DFT results

Calculations on a Si atom (bonded to 4 N at 1.66 to 1.76 Å; 3.4 Å from the defect's centre; 3.3 Å into the amorphous Si3N4 from the interface at the N face (000-1) of Al0.25Ga0.75N) at an N vacancy (charge -1; 4.0 Å into the amorphous Si3N4 from the interface at the N face (000-1) of Al0.25Ga0.75N) in a stack of Si3N4 on the polar faces of Al0.25Ga0.75N with HSE06 ΔSCF (remark: atoms' shifts narrowly missed their lab check; one small model of the interface; a bond of the stack has broken; the frozen core made Si's shifts 12% too large in test molecules) yield a core-level shift (CLS) of Si 2p from its mean binding energy inside the pristine (defect-free) amorphous Si3N4 of -0.97 eV.